1. Mg in Al15Ga18In3N36: HSE06 momentum matrix elements and transition energies radiative electron capture coefficient 1.00 10⁻¹³ cm³/s
2. Sb-doped GaN: HSE06 momentum matrix elements and transition energies radiative electron capture coefficient 2.06 10⁻¹³ cm³/s
3. As-doped Ga$_{32}$In$_{4}$N$_{36}$: HSE06 momentum matrix elements and transition energies radiative electron capture coefficient 5.05 10⁻¹³ cm³/s